Simulation summary

AlSb, -3.6% biaxial strain in the (001) plane, other dimensions held by PET-MAD-S 1.6 (machine-learned potential) -> strain energy per atom 29.04 meV per atom, mean in-plane stress (negative in compression) -4.675 GPa
PrIrPt in Imma by MVS -> density of states within about 0.2 eV of the Fermi energy 0.892 states/eV per atom, spin polarization P close to the Fermi level 37.88 %, largest on-site spin moment 2.017 μB